| Compound | Symmetry | Theory | m_e* [mₑ] |
|---|---|---|---|
| rhombohedral ordered ZnSn₀.₅Ge₀.₅O₃ | R3 | vdW-DF-cx | 0.20 |